formula & symmetry & functional & remark & energy relative to the composition-weighted average of MgMnTe₂ and MgMnSe₂ in their P4̄m2 forms [meV/atom] \\
\hline
orthorhombic MgMnTeSe & Pmm2, #25 & CAM-B3LYP & doubtful: it includes the strain energy of another functional's geometry & 20.95 \\
Mg2Mn2Te3Se & Fmm2 & CAM-B3LYP & not the ground state; doubtful: it includes the strain energy of another functional's geometry & 10.45 \\